With PBEsol, we obtain for RbSc5Te8 [#12] (remark: doubtful: the gap is so narrow that the bands may be crossed or inverted) a computed E_gap of 0.12 eV.

Calculations on InBiV2O8 [#82] with PBEsol yield a computed E_gap of 1.51 eV.

Calculations on hexagonal close-packed aluminum (-1.6% uniaxial strain along [0001]) with HSE12s yield a computed E_gap of 0.00 eV. Experiment gives unstrained Al (Fm-3m) a band gap of 0 eV (a metal, no gap).

With HSE12, we obtain for La3SnN2 [#139] (on the lattice of La3SnO2) a computed E_gap of 0.00 eV.

With HSE06, we obtain for La5P4S [Immm] a computed E_gap of 0.00 eV.

Calculations on Ca2CoNi3 [#12] (+3.6% uniaxial strain along [010], other dimensions held) with HSE12 yield a computed E_gap of 0.00 eV.

With MS0, we obtain for TlFeF6 [R-3] a computed E_gap of 1.91 eV.

With LDA, we obtain for Pd5Au [C2/m] a computed E_gap of 0.00 eV.

Calculations on B11 TiAu [#129] (+1.6% uniaxial strain along [001]) with HSEsol yield a computed E_gap of 0.00 eV.

With r2SCAN0, we obtain for Cr2TeO6 [#136] (spins ferromagnetic) a computed E_gap of 4.49 eV.

Calculations on LuAu2 [#191] (+2.4% uniaxial strain along [0001]) with WC yield a computed E_gap of 0.00 eV.

Calculations on NbCl4 [C2/m] with MS-B86bl yield a computed E_gap of 1.19 eV.

Calculations on VPdCoNi [#47] with LDA yield a computed E_gap of 0.00 eV.

Calculations on yttrium heptatantalate [#188] (+1.5% biaxial strain in the (0001) plane, other dimensions held) with PBEsol yield a computed E_gap of 3.23 eV.

With HSE06, we obtain for Pb4SSe2Te [#12] (+1.5% biaxial strain in the (001) plane, other dimensions held) a computed E_gap of 0.90 eV.

With HSE06, we obtain for Pb3Sn2O7 [#167] a computed E_gap of 3.37 eV.

With SCAN, we obtain for HfTi2PdNi3P4 [#6] (at 2 GPa) a computed E_gap of 0.00 eV.

With PBEsol+SOC, we obtain for CoNi2Ga [#123] a computed E_gap of 0.00 eV.

With LDA, we obtain for AuInGeSe4 [#82] (on the lattice of AgInGeSe4) a computed E_gap of 0.37 eV.

Calculations on MgAg2SnS4 [#23] with LAK yield a computed E_gap of 1.74 eV.

Calculations on Mg2GaSbN4 [#31] with PBEsol yield a computed E_gap of 1.31 eV.

With HSE12, we obtain for hafnia [#225] (on the lattice of AmO2) a computed E_gap of 5.33 eV. Experimentally, HfO2 (phase not stated) has a band gap of 6.0 eV (gate oxide).

Calculations on W2S3Se [#160] (-3.6% biaxial strain in the (0001) plane) with DD-r2SCANH+SOC yield a computed E_gap of 1.39 eV.

With PBEsol+DMFT, we obtain for AlB2-type manganese diboride (+3.38% shear strain between [1-100] and [0001]) a computed E_gap of 0.00 eV. When unstrained MnB2 (P6/mmm) is measured, the band gap is 0 eV (a metal, no gap).